Relaxed structures from a DFT study of these cases:
- a 2-atom Mn cluster on bare CoSi2(111), ending in a Si-Co-Si trilayer
- a single Mn adatom on bare CoSi2(111), ending in a Si-Co-Si trilayer
- a 3-atom Mn cluster on bare CoSi2(111), ending in a Si-Co-Si trilayer
- a 4-atom Mn cluster on bare CoSi2(111), ending in a Si-Co-Si trilayer
- a 5-atom Mn cluster on bare CoSi2(111), ending in a Si-Co-Si trilayer
- a 6-atom Mn cluster on bare CoSi2(111), ending in a Si-Co-Si trilayer

They can include metastable forms and reference structures, such as a clean host or a free molecule. Learned potentials proposed many of the starting structures, and made any amorphous part.

A slab (Co27MnSi54, net moment 4.2 μB), relaxed in r2SCAN+rVV10 with the first 27 atoms held:
82
Lattice="11.2586 0 0 -5.6293 9.7502 0 0 0 26.1" pbc="T T F"
Si 0 0 2
Si 3.753 0 2
Si 7.506 0 2
Si -1.876 3.25 2
Si 1.876 3.25 2
Si 5.629 3.25 2
Si -3.753 6.5 2
Si 0 6.5 2
Si 3.753 6.5 2
Co 0 2.167 2.766
Co 3.753 2.167 2.766
Co 7.506 2.167 2.766
Co -1.876 5.417 2.766
Co 1.876 5.417 2.766
Co 5.629 5.417 2.766
Co -3.753 8.667 2.766
Co 0 8.667 2.766
Co 3.753 8.667 2.766
Si 1.876 1.083 3.532
Si 5.629 1.083 3.532
Si 9.382 1.083 3.532
Si 0 4.333 3.532
Si 3.753 4.333 3.532
Si 7.506 4.333 3.532
Si -1.876 7.584 3.532
Si 1.876 7.584 3.532
Si 5.629 7.584 3.532
Si 0.001 2.167 5.033
Si 3.753 2.166 5.024
Si 7.505 2.167 5.033
Si -1.876 5.407 5.038
Si 1.876 5.417 5.024
Si 5.63 5.417 5.024
Si -3.761 8.671 5.038
Si 0.008 8.671 5.038
Si 3.753 8.665 5.033
Co 9.382 1.083 5.843
Co 3.753 4.333 5.835
Co -1.876 7.583 5.827
Co 1.878 1.091 5.859
Co 5.628 1.091 5.859
Co 0.008 4.33 5.859
Co 7.498 4.331 5.859
Co 1.882 7.578 5.859
Co 5.623 7.578 5.859
Si -0.001 0.001 6.657
Si 7.507 0.001 6.657
Si -1.876 3.248 6.657
Si 1.872 3.247 6.688
Si 5.634 3.247 6.688
Si -3.751 6.501 6.653
Si -0.001 6.501 6.653
Si 3.753 6.505 6.688
Si -1.876 9.748 6.654
Si 3.753 4.333 8.042
Si 9.382 1.083 8.138
Si -1.876 7.583 8.114
Si 1.878 1.107 8.16
Si 5.628 1.107 8.16
Si 0.022 4.322 8.16
Si 7.484 4.322 8.16
Si 1.897 7.57 8.16
Si 5.609 7.57 8.16
Co -1.876 3.252 8.944
Co -3.734 6.511 8.943
Co -0.019 6.511 8.943
Co -5.627 9.748 8.944
Co -1.876 9.728 8.943
Co 1.874 9.748 8.944
Co 1.922 3.276 9.028
Co 5.584 3.276 9.028
Co 3.753 6.448 9.028
Si 0.004 2.168 9.609
Si 7.502 2.168 9.609
Si -1.876 5.418 9.594
Si -3.751 8.665 9.594
Si -0.001 8.666 9.594
Si 3.753 8.663 9.609
Si 3.753 2.024 9.72
Si 1.753 5.488 9.72
Si 5.753 5.488 9.72
Mn 3.753 4.333 10.521

A slab (Co27MnSi54, net moment 3.9 μB), relaxed in RPBE with the first 27 atoms held:
82
Lattice="11.2586 0 0 -5.6293 9.7502 0 0 0 26.1" pbc="T T F"
Si 0 0 2
Si 3.753 0 2
Si 7.506 0 2
Si -1.876 3.25 2
Si 1.876 3.25 2
Si 5.629 3.25 2
Si -3.753 6.5 2
Si 0 6.5 2
Si 3.753 6.5 2
Co 0 2.167 2.766
Co 3.753 2.167 2.766
Co 7.506 2.167 2.766
Co -1.876 5.417 2.766
Co 1.876 5.417 2.766
Co 5.629 5.417 2.766
Co -3.753 8.667 2.766
Co 0 8.667 2.766
Co 3.753 8.667 2.766
Si 1.876 1.083 3.532
Si 5.629 1.083 3.532
Si 9.382 1.083 3.532
Si 0 4.333 3.532
Si 3.753 4.333 3.532
Si 7.506 4.333 3.532
Si -1.876 7.584 3.532
Si 1.876 7.584 3.532
Si 5.629 7.584 3.532
Si 0 2.167 5.063
Si 3.753 2.162 5.057
Si 7.506 2.167 5.063
Si -1.876 5.41 5.067
Si 1.872 5.419 5.057
Si 5.634 5.419 5.057
Si -3.758 8.67 5.067
Si 0.005 8.67 5.067
Si 3.753 8.667 5.064
Co 1.879 1.087 5.933
Co 5.627 1.087 5.933
Co 9.382 1.083 5.919
Co 0.005 4.333 5.933
Co 3.753 4.333 5.907
Co 7.501 4.334 5.933
Co -1.877 7.583 5.9
Co 1.879 7.579 5.933
Co 5.627 7.579 5.933
Si 7.504 -0.001 6.784
Si 1.868 3.245 6.796
Si 5.638 3.245 6.796
Si -1.877 3.252 6.784
Si -3.749 6.502 6.78
Si -0.004 6.502 6.78
Si 3.753 6.51 6.796
Si -5.628 9.749 6.784
Si -1.876 9.746 6.78
Si 3.753 4.333 8.162
Si -1.877 7.583 8.234
Si 1.877 1.11 8.28
Si 5.628 1.11 8.28
Si 9.382 1.083 8.257
Si 0.024 4.321 8.28
Si 7.482 4.321 8.28
Si 1.899 7.569 8.28
Si 5.607 7.569 8.28
Co -1.876 3.256 9.121
Co -3.738 6.509 9.12
Co -0.015 6.509 9.12
Co -5.624 9.747 9.121
Co -1.876 9.732 9.12
Co 1.871 9.747 9.121
Co 1.919 3.275 9.188
Co 5.586 3.275 9.188
Co 3.753 6.45 9.188
Si 0.001 2.167 9.815
Si 7.505 2.167 9.815
Si -1.877 5.418 9.812
Si -3.752 8.666 9.812
Si -0.001 8.666 9.812
Si 3.753 8.665 9.815
Si 3.753 2.018 9.96
Si 1.747 5.491 9.96
Si 5.758 5.491 9.96
Mn 3.753 4.333 10.639

A slab (Co27Mn2Si54, net moment 0.7 μB), relaxed in r2SCAN+rVV10 with the first 27 atoms held:
83
Lattice="11.2586 0 0 -5.6293 9.7502 0 0 0 26.1" pbc="T T F"
Si 0 0 2
Si 3.753 0 2
Si 7.506 0 2
Si -1.876 3.25 2
Si 1.876 3.25 2
Si 5.629 3.25 2
Si -3.753 6.5 2
Si 0 6.5 2
Si 3.753 6.5 2
Co 0 2.167 2.766
Co 3.753 2.167 2.766
Co 7.506 2.167 2.766
Co -1.876 5.417 2.766
Co 1.876 5.417 2.766
Co 5.629 5.417 2.766
Co -3.753 8.667 2.766
Co 0 8.667 2.766
Co 3.753 8.667 2.766
Si 1.876 1.083 3.532
Si 5.629 1.083 3.532
Si 9.382 1.083 3.532
Si 0 4.333 3.532
Si 3.753 4.333 3.532
Si 7.506 4.333 3.532
Si -1.876 7.584 3.532
Si 1.876 7.584 3.532
Si 5.629 7.584 3.532
Si -0.004 2.164 5.035
Si 3.754 2.169 5.023
Si 7.516 2.172 5.019
Si -1.88 5.413 5.035
Si 1.885 5.421 5.032
Si 5.63 5.414 5.034
Si -3.752 8.666 5.032
Si 0.004 8.664 5.023
Si 3.752 8.667 5.034
Co 5.642 1.089 5.828
Co 0.008 4.337 5.834
Co 5.63 7.582 5.85
Co 1.878 1.088 5.858
Co 9.374 1.084 5.855
Co 3.755 4.327 5.866
Co 7.503 4.325 5.855
Co -1.87 7.581 5.858
Co 1.873 7.587 5.866
Si 11.254 0.001 6.648
Si 7.506 6.495 6.648
Si -1.88 9.747 6.613
Si -1.867 3.255 6.652
Si 1.874 3.253 6.667
Si 5.631 3.26 6.68
Si 0.002 6.495 6.667
Si 3.751 6.498 6.658
Si 1.886 9.745 6.68
Si 5.63 1.083 8.026
Si 9.36 1.076 8.149
Si 0.012 4.338 8.121
Si 7.489 4.315 8.149
Si 5.622 7.578 8.141
Si 1.897 1.073 8.154
Si 3.78 4.323 8.162
Si -1.874 7.604 8.154
Si 1.883 7.609 8.162
Co -0.005 0.013 8.932
Co 3.81 0.032 8.946
Co -1.852 3.262 8.941
Co -3.742 6.487 8.933
Co 7.461 0.031 9.028
Co 5.636 3.194 9.028
Co 1.869 3.251 8.969
Co -0.001 6.49 8.969
Co 3.752 6.497 8.95
Si -0.007 2.175 9.574
Si -1.871 5.404 9.574
Si 1.876 5.415 9.588
Si 5.634 5.41 9.588
Si -3.803 8.638 9.588
Si 3.751 8.672 9.587
Si 7.652 2.25 9.734
Si 3.653 2.255 9.754
Si 0.03 8.533 9.753
Mn 5.673 1.108 10.46
Mn -2.143 9.564 11.257

A slab (Co27Mn2Si54, net moment 0.7 μB), relaxed in r2SCAN+rVV10 with the first 27 atoms held:
83
Lattice="11.2586 0 0 -5.6293 9.7502 0 0 0 26.1" pbc="T T F"
Si 0 0 2
Si 3.753 0 2
Si 7.506 0 2
Si -1.876 3.25 2
Si 1.876 3.25 2
Si 5.629 3.25 2
Si -3.753 6.5 2
Si 0 6.5 2
Si 3.753 6.5 2
Co 0 2.167 2.766
Co 3.753 2.167 2.766
Co 7.506 2.167 2.766
Co -1.876 5.417 2.766
Co 1.876 5.417 2.766
Co 5.629 5.417 2.766
Co -3.753 8.667 2.766
Co 0 8.667 2.766
Co 3.753 8.667 2.766
Si 1.876 1.083 3.532
Si 5.629 1.083 3.532
Si 9.382 1.083 3.532
Si 0 4.333 3.532
Si 3.753 4.333 3.532
Si 7.506 4.333 3.532
Si -1.876 7.584 3.532
Si 1.876 7.584 3.532
Si 5.629 7.584 3.532
Si 0 2.165 5.033
Si 3.75 2.162 5.034
Si 7.513 2.171 5.032
Si -1.878 5.418 5.033
Si 1.876 5.417 5.033
Si 5.633 5.413 5.025
Si -3.742 8.673 5.019
Si -0.005 8.666 5.035
Si 3.752 8.672 5.025
Co 5.637 1.088 5.835
Co 5.642 7.591 5.827
Co 1.874 1.075 5.856
Co 9.383 1.079 5.867
Co 0 4.333 5.852
Co 3.758 4.33 5.858
Co 7.502 4.337 5.867
Co -1.885 7.586 5.856
Co 1.876 7.589 5.858
Si 1.876 3.244 6.648
Si -0.005 6.502 6.648
Si 3.748 6.497 6.608
Si 0 0.011 6.677
Si 3.762 0.005 6.654
Si 7.503 0.004 6.666
Si 5.632 3.246 6.666
Si 9.38 3.248 6.66
Si -3.743 6.495 6.677
Si 5.629 7.584 8.024
Si 5.64 1.089 8.122
Si -0.008 4.329 8.141
Si 1.86 1.067 8.15
Si 9.407 1.076 8.162
Si 3.755 4.354 8.153
Si 7.512 4.358 8.162
Si -1.899 7.578 8.15
Si 1.895 7.575 8.153
Co 3.776 0.013 8.946
Co 1.887 3.239 8.934
Co -0.005 6.515 8.933
Co 3.807 6.532 8.942
Co 7.497 0.003 8.969
Co 5.627 3.241 8.969
Co 9.38 3.249 8.954
Co 7.461 6.532 9.025
Co 5.634 9.695 9.026
Si 0.004 2.163 9.586
Si 3.757 2.155 9.577
Si 7.505 2.166 9.59
Si -1.878 5.422 9.586
Si 1.826 5.388 9.584
Si -0.008 8.676 9.577
Si 5.659 5.284 9.748
Si -3.609 8.75 9.731
Si 3.651 8.757 9.748
Mn 5.669 7.606 10.455
Mn 3.479 6.322 11.254

A slab (Co27Mn2Si54, net moment 1.3 μB), relaxed in RPBE with the first 27 atoms held:
83
Lattice="11.2586 0 0 -5.6293 9.7502 0 0 0 26.1" pbc="T T F"
Si 0 0 2
Si 3.753 0 2
Si 7.506 0 2
Si -1.876 3.25 2
Si 1.876 3.25 2
Si 5.629 3.25 2
Si -3.753 6.5 2
Si 0 6.5 2
Si 3.753 6.5 2
Co 0 2.167 2.766
Co 3.753 2.167 2.766
Co 7.506 2.167 2.766
Co -1.876 5.417 2.766
Co 1.876 5.417 2.766
Co 5.629 5.417 2.766
Co -3.753 8.667 2.766
Co 0 8.667 2.766
Co 3.753 8.667 2.766
Si 1.876 1.083 3.532
Si 5.629 1.083 3.532
Si 9.382 1.083 3.532
Si 0 4.333 3.532
Si 3.753 4.333 3.532
Si 7.506 4.333 3.532
Si -1.876 7.584 3.532
Si 1.876 7.584 3.532
Si 5.629 7.584 3.532
Si -3.737 8.676 5.049
Si 0 2.166 5.064
Si 3.75 2.16 5.063
Si 7.509 2.169 5.061
Si -1.877 5.417 5.064
Si 1.876 5.417 5.067
Si 5.633 5.411 5.058
Si -0.007 8.667 5.063
Si 3.75 8.673 5.058
Co 1.875 1.076 5.932
Co 5.634 1.086 5.912
Co 9.379 1.08 5.939
Co 0.001 4.334 5.925
Co 3.759 4.326 5.928
Co 7.501 4.332 5.939
Co -1.884 7.587 5.931
Co 1.873 7.593 5.928
Co 5.647 7.593 5.898
Si 3.748 6.497 6.717
Si -0.003 0.016 6.784
Si 3.761 0.004 6.778
Si 7.499 0.005 6.786
Si 1.878 3.244 6.77
Si 5.631 3.242 6.786
Si 9.379 3.248 6.782
Si -3.741 6.49 6.784
Si -0.005 6.505 6.77
Si 5.63 7.584 8.142
Si 5.632 1.085 8.249
Si 1.85 1.066 8.271
Si 9.405 1.075 8.278
Si -0.004 4.331 8.258
Si 3.754 4.356 8.265
Si 7.51 4.357 8.278
Si -1.905 7.569 8.27
Si 1.896 7.573 8.265
Co 3.756 0.002 9.12
Co 1.89 3.243 9.107
Co 5.624 3.246 9.139
Co 9.377 3.247 9.126
Co 0 6.516 9.106
Co 3.806 6.531 9.1
Co 1.87 9.747 9.139
Co 7.459 6.52 9.186
Co 5.623 9.7 9.187
Si 0.005 2.166 9.785
Si 3.754 2.15 9.784
Si 7.502 2.165 9.795
Si -1.875 5.421 9.785
Si 1.844 5.399 9.792
Si -0.013 8.676 9.785
Si 5.661 5.271 10.002
Si -3.627 8.74 9.972
Si 3.642 8.765 10.004
Mn 5.641 7.59 10.569
Mn 3.565 6.38 11.456

A slab (Co27Mn3Si54, net moment 6.5 μB), relaxed in r2SCAN+rVV10 with the first 27 atoms held:
84
Lattice="11.2586 0 0 -5.6293 9.7502 0 0 0 26.1" pbc="T T F"
Si 0 0 2
Si 3.753 0 2
Si 7.506 0 2
Si -1.876 3.25 2
Si 1.876 3.25 2
Si 5.629 3.25 2
Si -3.753 6.5 2
Si 0 6.5 2
Si 3.753 6.5 2
Co 0 2.167 2.766
Co 3.753 2.167 2.766
Co 7.506 2.167 2.766
Co -1.876 5.417 2.766
Co 1.876 5.417 2.766
Co 5.629 5.417 2.766
Co -3.753 8.667 2.766
Co 0 8.667 2.766
Co 3.753 8.667 2.766
Si 1.876 1.083 3.532
Si 5.629 1.083 3.532
Si 9.382 1.083 3.532
Si 0 4.333 3.532
Si 3.753 4.333 3.532
Si 7.506 4.333 3.532
Si -1.876 7.584 3.532
Si 1.876 7.584 3.532
Si 5.629 7.584 3.532
Si -0.003 2.174 5.038
Si 3.75 2.167 5.042
Si 7.504 2.172 5.04
Si -1.879 5.416 5.043
Si 1.874 5.402 5.03
Si 5.63 5.417 5.039
Si -3.751 8.667 5.041
Si -0.014 8.672 5.03
Si 3.756 8.671 5.033
Co 1.869 1.086 5.836
Co 1.861 7.579 5.809
Co 5.62 1.083 5.851
Co 9.386 1.085 5.852
Co 0.001 4.336 5.86
Co 3.747 4.331 5.85
Co 7.5 4.335 5.858
Co -1.876 7.59 5.86
Co 5.628 7.591 5.851
Si 0 0.006 6.636
Si 3.738 0.009 6.635
Si 7.5 0.015 6.59
Si 1.872 3.247 6.637
Si 5.619 3.251 6.639
Si 9.378 3.255 6.634
Si -3.758 6.507 6.634
Si -0.021 6.496 6.644
Si 3.756 6.498 6.588
Si 1.87 7.585 7.988
Si 1.873 1.088 8.12
Si 5.647 1.08 8.138
Si 9.355 1.088 8.134
Si 7.5 4.335 8.144
Si -0.01 4.357 8.147
Si 3.754 4.357 8.138
Si -1.866 7.571 8.146
Si 5.616 7.566 8.133
Co 0.002 0.009 8.946
Co 3.746 0.011 8.941
Co 1.875 3.249 8.944
Co 5.612 3.246 8.94
Co 9.38 3.248 8.937
Co 3.708 6.525 8.926
Co 7.497 6.511 8.938
Co 1.87 9.707 8.928
Co 0.031 6.525 8.996
Si 0.001 2.176 9.541
Si 3.733 2.167 9.543
Si -1.881 5.424 9.544
Si -3.754 8.681 9.541
Si 7.493 2.183 9.585
Si 5.629 5.412 9.584
Si 1.84 5.283 9.738
Si -0.143 8.716 9.739
Si 3.85 8.731 9.673
Mn 1.864 7.587 10.305
Mn 7.534 0.142 11.321
Mn 3.883 6.466 11.32

A slab (Co27Mn3Si54, net moment 6.7 μB), relaxed in r2SCAN+rVV10 with the first 27 atoms held:
84
Lattice="11.2586 0 0 -5.6293 9.7502 0 0 0 26.1" pbc="T T F"
Si 0 0 2
Si 3.753 0 2
Si 7.506 0 2
Si -1.876 3.25 2
Si 1.876 3.25 2
Si 5.629 3.25 2
Si -3.753 6.5 2
Si 0 6.5 2
Si 3.753 6.5 2
Co 0 2.167 2.766
Co 3.753 2.167 2.766
Co 7.506 2.167 2.766
Co -1.876 5.417 2.766
Co 1.876 5.417 2.766
Co 5.629 5.417 2.766
Co -3.753 8.667 2.766
Co 0 8.667 2.766
Co 3.753 8.667 2.766
Si 1.876 1.083 3.532
Si 5.629 1.083 3.532
Si 9.382 1.083 3.532
Si 0 4.333 3.532
Si 3.753 4.333 3.532
Si 7.506 4.333 3.532
Si -1.876 7.584 3.532
Si 1.876 7.584 3.532
Si 5.629 7.584 3.532
Si 0.001 2.171 5.031
Si 3.752 2.165 5.033
Si 7.505 2.169 5.034
Si -1.879 5.415 5.037
Si 1.875 5.399 5.023
Si 5.631 5.414 5.034
Si -3.748 8.665 5.031
Si -0.015 8.673 5.024
Si 3.758 8.669 5.026
Co 1.874 1.081 5.84
Co 1.865 7.576 5.818
Co 5.622 1.082 5.857
Co 9.389 1.082 5.858
Co 0.005 4.333 5.865
Co 3.748 4.327 5.857
Co 7.503 4.331 5.862
Co -1.874 7.587 5.866
Co 5.632 7.59 5.858
Si 7.505 0.013 6.612
Si 3.764 6.492 6.612
Si 0.008 0.004 6.663
Si 3.744 0.005 6.665
Si 1.876 3.239 6.665
Si 5.625 3.248 6.664
Si -1.874 3.251 6.66
Si -3.751 6.501 6.66
Si -0.017 6.49 6.668
Si 1.871 7.579 8.005
Si 1.878 1.083 8.131
Si 9.359 1.086 8.146
Si 5.62 7.561 8.146
Si 5.649 1.076 8.151
Si 7.505 4.332 8.157
Si -0.007 4.353 8.159
Si 3.757 4.353 8.151
Si -1.862 7.566 8.159
Co 0.008 0.003 8.971
Co 3.75 0.006 8.97
Co -1.873 3.242 8.96
Co 1.881 3.243 8.97
Co 5.617 3.242 8.959
Co 0.035 6.519 9.016
Co 3.71 6.521 8.952
Co 7.501 6.506 8.96
Co 1.874 9.701 8.951
Si 0.01 2.169 9.574
Si 3.744 2.161 9.575
Si 7.499 2.179 9.615
Si -1.874 5.418 9.577
Si 5.638 5.404 9.615
Si -3.745 8.673 9.573
Si 3.858 8.727 9.7
Si 1.848 5.274 9.77
Si -0.137 8.712 9.77
Mn 1.872 7.581 10.326
Mn 7.552 0.146 11.349
Mn 3.904 6.467 11.349

A slab (Co27Mn3Si54, net moment 7.5 μB), relaxed in RPBE with the first 27 atoms held:
84
Lattice="11.2586 0 0 -5.6293 9.7502 0 0 0 26.1" pbc="T T F"
Si 0 0 2
Si 3.753 0 2
Si 7.506 0 2
Si -1.876 3.25 2
Si 1.876 3.25 2
Si 5.629 3.25 2
Si -3.753 6.5 2
Si 0 6.5 2
Si 3.753 6.5 2
Co 0 2.167 2.766
Co 3.753 2.167 2.766
Co 7.506 2.167 2.766
Co -1.876 5.417 2.766
Co 1.876 5.417 2.766
Co 5.629 5.417 2.766
Co -3.753 8.667 2.766
Co 0 8.667 2.766
Co 3.753 8.667 2.766
Si 1.876 1.083 3.532
Si 5.629 1.083 3.532
Si 9.382 1.083 3.532
Si 0 4.333 3.532
Si 3.753 4.333 3.532
Si 7.506 4.333 3.532
Si -1.876 7.584 3.532
Si 1.876 7.584 3.532
Si 5.629 7.584 3.532
Si 0.004 2.171 5.058
Si 3.75 2.165 5.057
Si 7.504 2.169 5.064
Si -1.88 5.415 5.067
Si 1.875 5.397 5.056
Si 5.631 5.415 5.064
Si -3.747 8.669 5.058
Si -0.018 8.675 5.057
Si 3.759 8.671 5.062
Co 1.877 1.084 5.922
Co 5.62 1.086 5.928
Co 9.393 1.086 5.928
Co 0.003 4.331 5.941
Co 3.75 4.324 5.928
Co 7.502 4.331 5.936
Co -1.877 7.587 5.941
Co 1.862 7.575 5.895
Co 5.637 7.591 5.928
Si 7.507 0.015 6.722
Si 3.767 6.493 6.722
Si 0.01 0.006 6.779
Si 3.746 0.004 6.785
Si 1.877 3.242 6.785
Si 5.625 3.248 6.785
Si -1.876 3.251 6.782
Si -3.752 6.5 6.782
Si -0.021 6.488 6.777
Si 1.868 7.579 8.131
Si 1.88 1.086 8.259
Si 5.651 1.079 8.261
Si 9.361 1.085 8.255
Si 7.502 4.331 8.273
Si -0.012 4.353 8.276
Si 3.76 4.355 8.261
Si -1.865 7.563 8.276
Si 5.62 7.564 8.255
Co 0.003 0.001 9.133
Co 3.763 0.001 9.138
Co 5.616 3.242 9.136
Co 9.381 3.236 9.134
Co 1.883 3.258 9.138
Co 3.723 6.519 9.108
Co 7.493 6.506 9.134
Co 1.878 9.715 9.108
Co 0.024 6.514 9.18
Si 0.013 2.172 9.78
Si 3.742 2.16 9.782
Si 7.497 2.171 9.823
Si -1.883 5.413 9.779
Si 5.629 5.407 9.823
Si -3.742 8.675 9.78
Si 1.838 5.283 10.007
Si -0.135 8.701 10.007
Si 3.869 8.734 9.955
Mn 1.886 7.589 10.457
Mn 7.511 0.032 11.537
Mn 3.784 6.488 11.537

A slab (Co27Mn4Si54, net moment 6.1 μB), relaxed in r2SCAN+rVV10 with the first 27 atoms held:
85
Lattice="11.2586 0 0 -5.6293 9.7502 0 0 0 26.1" pbc="T T F"
Si 0 0 2
Si 3.753 0 2
Si 7.506 0 2
Si -1.876 3.25 2
Si 1.876 3.25 2
Si 5.629 3.25 2
Si -3.753 6.5 2
Si 0 6.5 2
Si 3.753 6.5 2
Co 0 2.167 2.766
Co 3.753 2.167 2.766
Co 7.506 2.167 2.766
Co -1.876 5.417 2.766
Co 1.876 5.417 2.766
Co 5.629 5.417 2.766
Co -3.753 8.667 2.766
Co 0 8.667 2.766
Co 3.753 8.667 2.766
Si 1.876 1.083 3.532
Si 5.629 1.083 3.532
Si 9.382 1.083 3.532
Si 0 4.333 3.532
Si 3.753 4.333 3.532
Si 7.506 4.333 3.532
Si -1.876 7.584 3.532
Si 1.876 7.584 3.532
Si 5.629 7.584 3.532
Si 0.001 2.161 5.026
Si 3.764 2.172 5.032
Si 7.497 2.172 5.032
Si -1.879 5.414 5.02
Si 1.881 5.414 5.02
Si 5.63 5.404 5.032
Si -3.755 8.668 5.026
Si 0.001 8.67 5.02
Si 3.758 8.668 5.027
Co 1.89 1.089 5.85
Co 9.371 1.089 5.85
Co 5.631 7.569 5.85
Co 5.63 1.072 5.866
Co 0.001 4.329 5.853
Co 3.745 4.338 5.866
Co 7.516 4.338 5.866
Co -1.879 7.585 5.853
Co 1.881 7.585 5.853
Si 0.001 -0.001 6.6
Si 0.001 6.499 6.647
Si 3.753 0.009 6.681
Si 7.508 0.009 6.681
Si 1.885 3.243 6.681
Si 5.63 3.249 6.659
Si 9.376 3.243 6.681
Si 3.763 6.496 6.681
Si 7.498 6.496 6.681
Si 1.903 1.097 8.136
Si 9.359 1.097 8.136
Si 0.002 4.376 8.062
Si -1.837 7.561 8.062
Si 1.84 7.561 8.062
Si 5.631 7.554 8.136
Si 5.631 1.069 8.156
Si 3.743 4.339 8.156
Si 7.519 4.339 8.156
Co 0.002 -0.001 8.868
Co 5.631 3.249 8.953
Co -1.848 3.253 9.026
Co 1.851 3.253 9.026
Co -3.734 6.52 9.026
Co 3.737 6.521 9.026
Co -1.885 9.724 9.026
Co 1.888 9.724 9.026
Co 0.002 6.499 9.073
Si 3.76 2.169 9.566
Si 7.502 2.169 9.566
Si 5.63 5.41 9.566
Si 0.002 2.01 9.656
Si -3.887 8.744 9.657
Si 3.89 8.744 9.655
Si -2.031 5.326 9.86
Si 2.033 5.327 9.858
Si 0.002 8.845 9.86
Mn 0.002 4.229 10.484
Mn -1.965 7.635 10.484
Mn 1.968 7.635 10.485
Mn 0 6.5 11.63

A slab (Co27Mn4Si54, net moment 8.4 μB), relaxed in r2SCAN+rVV10 with the first 27 atoms held:
85
Lattice="11.2586 0 0 -5.6293 9.7502 0 0 0 26.1" pbc="T T F"
Si 0 0 2
Si 3.753 0 2
Si 7.506 0 2
Si -1.876 3.25 2
Si 1.876 3.25 2
Si 5.629 3.25 2
Si -3.753 6.5 2
Si 0 6.5 2
Si 3.753 6.5 2
Co 0 2.167 2.766
Co 3.753 2.167 2.766
Co 7.506 2.167 2.766
Co -1.876 5.417 2.766
Co 1.876 5.417 2.766
Co 5.629 5.417 2.766
Co -3.753 8.667 2.766
Co 0 8.667 2.766
Co 3.753 8.667 2.766
Si 1.876 1.083 3.532
Si 5.629 1.083 3.532
Si 9.382 1.083 3.532
Si 0 4.333 3.532
Si 3.753 4.333 3.532
Si 7.506 4.333 3.532
Si -1.876 7.584 3.532
Si 1.876 7.584 3.532
Si 5.629 7.584 3.532
Si 0 2.176 5.032
Si 3.758 2.163 5.028
Si 7.501 2.164 5.028
Si -1.867 5.412 5.032
Si 1.868 5.411 5.032
Si 5.63 5.403 5.035
Si -3.741 8.674 5.035
Si 0 8.672 5.029
Si 3.741 8.674 5.035
Co 5.629 1.083 5.835
Co 5.63 7.584 5.831
Co 1.883 1.093 5.851
Co 9.376 1.093 5.851
Co 0 4.333 5.875
Co 3.748 4.322 5.851
Co 7.511 4.322 5.851
Co -1.864 7.584 5.851
Co 1.864 7.584 5.851
Si 0 0.003 6.586
Si 3.757 0.002 6.63
Si 7.502 0.002 6.63
Si 5.63 3.245 6.63
Si -3.75 6.498 6.584
Si 3.75 6.498 6.584
Si -1.871 3.253 6.684
Si 1.872 3.253 6.684
Si 0 6.494 6.684
Si 1.875 1.104 8.142
Si 5.63 1.083 8.12
Si 9.385 1.104 8.142
Si 3.734 4.324 8.142
Si 7.525 4.324 8.142
Si -1.859 7.571 8.142
Si 1.859 7.571 8.142
Si 5.629 7.583 8.116
Si 0 4.333 8.165
Co 0 0.016 8.897
Co 3.754 0 8.918
Co 7.505 0 8.917
Co 5.63 3.248 8.917
Co -3.738 6.491 8.894
Co 3.738 6.491 8.894
Co -1.877 3.249 9.002
Co 1.877 3.249 9.002
Co 0 6.5 9.001
Si 3.764 2.16 9.576
Si 7.495 2.16 9.576
Si 5.629 5.372 9.585
Si -3.713 8.689 9.586
Si 0 8.679 9.577
Si 3.713 8.689 9.586
Si 0 2.168 9.652
Si -1.875 5.416 9.653
Si 1.875 5.415 9.653
Mn 4.207 6.76 11.228
Mn 7.05 6.761 11.229
Mn 5.629 9.214 11.232
Mn 5.627 7.563 13.336

A slab (Co27Mn4Si54, net moment 4.8 μB), relaxed in RPBE with the first 27 atoms held:
85
Lattice="11.2586 0 0 -5.6293 9.7502 0 0 0 26.1" pbc="T T F"
Si 0 0 2
Si 3.753 0 2
Si 7.506 0 2
Si -1.876 3.25 2
Si 1.876 3.25 2
Si 5.629 3.25 2
Si -3.753 6.5 2
Si 0 6.5 2
Si 3.753 6.5 2
Co 0 2.167 2.766
Co 3.753 2.167 2.766
Co 7.506 2.167 2.766
Co -1.876 5.417 2.766
Co 1.876 5.417 2.766
Co 5.629 5.417 2.766
Co -3.753 8.667 2.766
Co 0 8.667 2.766
Co 3.753 8.667 2.766
Si 1.876 1.083 3.532
Si 5.629 1.083 3.532
Si 9.382 1.083 3.532
Si 0 4.333 3.532
Si 3.753 4.333 3.532
Si 7.506 4.333 3.532
Si -1.876 7.584 3.532
Si 1.876 7.584 3.532
Si 5.629 7.584 3.532
Si 0 2.157 5.06
Si 3.763 2.172 5.06
Si 7.496 2.172 5.06
Si -1.88 5.415 5.055
Si 1.88 5.415 5.055
Si 5.629 5.405 5.06
Si -3.761 8.671 5.059
Si 0 8.671 5.055
Si 3.761 8.672 5.06
Co 1.888 1.09 5.925
Co 5.629 1.073 5.93
Co 9.37 1.09 5.925
Co 0 4.326 5.925
Co 3.743 4.339 5.93
Co 7.515 4.339 5.93
Co -1.883 7.587 5.925
Co 1.883 7.587 5.925
Co 5.629 7.57 5.925
Si 0 0 6.722
Si 0 6.5 6.75
Si 3.752 0.012 6.789
Si 7.507 0.012 6.789
Si 1.886 3.243 6.789
Si 9.372 3.243 6.789
Si 5.629 3.25 6.767
Si 3.764 6.495 6.789
Si 7.495 6.495 6.789
Si 0 4.369 8.18
Si -1.845 7.565 8.18
Si 1.845 7.566 8.18
Si 1.903 1.099 8.26
Si 5.629 1.067 8.262
Si 9.355 1.099 8.26
Si 3.738 4.342 8.262
Si 7.52 4.342 8.262
Si 5.629 7.552 8.26
Co 0 0 9.039
Co 5.629 3.25 9.1
Co -1.86 3.26 9.182
Co 1.86 3.26 9.181
Co -3.736 6.51 9.182
Co 0 6.5 9.203
Co 3.736 6.51 9.181
Co -1.876 9.731 9.181
Co 1.876 9.731 9.181
Si 3.768 2.175 9.749
Si 7.491 2.175 9.749
Si 5.629 5.4 9.749
Si 0 2.021 9.879
Si -3.879 8.74 9.879
Si 3.879 8.74 9.879
Si -2.074 5.303 10.155
Si 2.073 5.303 10.154
Si 0 8.895 10.155
Mn 0 4.264 10.602
Mn -1.936 7.618 10.603
Mn 1.936 7.618 10.602
Mn 0 6.502 11.723
